Simulation summary

ωB97M-V/SMD//B3LYP-D4 gives the aqueous oxidation of the Ga-As bond of Ga(OH)2(H2O)-AsH2 (a cluster model of GaAs) by HO2⁻ (3 further explicit waters, etchant at 1 mol/L, multistep oxidation) (remark: this method missed its lab check; probably too high, as this functional overestimates saddles with a long O-O bond; the metal has fewer neighbors than in many solids, so may react far more easily than its film; the metal may hold too few waters; ωB97M-V's barriers on metals are below measured ones) a continuum solvation part of the Gibbs energy barrier at 25 °C of -14.1 kJ/mol, a zero-point part of the Gibbs energy barrier at 25 °C of -9.5 kJ/mol, a thermal enthalpy part of the Gibbs energy barrier at 25 °C of 0.7 kJ/mol and an entropic (-TΔS) part of the Gibbs energy barrier at 25 °C of -1.8 kJ/mol.
ωB97M-V/SMD//B3LYP-D4 predicts that the aqueous cleavage of the In-O bond of In(OH)2(H2O)-OZn(OH)(H2O)2 (a cluster model of an oxide of In, Ga, Zn or Sn, such as IGZO or ITO) by H2O2 (keeping its O-O bond) (with 3 extra explicit water molecules and 1 M etchant, route where the new group first attaches to the metal) (remark: this method missed its lab check; the metal has fewer neighbors than in many solids, so may react far more easily than its film; the metal may hold too few waters; ωB97M-V's barriers on metals are below measured ones; forms with a further bridge, which can be much lower, were left out) has a continuum solvation part of the Gibbs energy barrier at 25 °C of -14.7 kJ/mol, a zero-point part of the Gibbs energy barrier at 25 °C of -2.1 kJ/mol, a thermal enthalpy part of the Gibbs energy barrier at 25 °C of -0.7 kJ/mol and an entropic (-TΔS) part of the Gibbs energy barrier at 25 °C of 2.0 kJ/mol.